Calculated properties

WC-type vanadium nitride in P-6m2, hexagonal, (11-20) facet, film thickness 9.5 Å
functional: PBEsol
density of states within about 0.2 eV of the Fermi level: 0.535 states/eV per atom

Na2Ga2Se3 in C2/m, Br substituting for Se (site 1 of 2), 1 in 12
functional: PBE
substitution energy: 0.76 eV

PrYH6 in P4/mmm, tetragonal
functional: PBEsol
remark: doubtful
density of states within about 0.4 eV of the Fermi level: 0.629 states/eV per atom
spin polarisation near the Fermi level: 96.33 %

zinc thiogallate (ZnGa2S4), (101) thin film, ca. 9 Å thick, in the ordered crystal's own setting
functional: PBE
ionization energy: 6.26 eV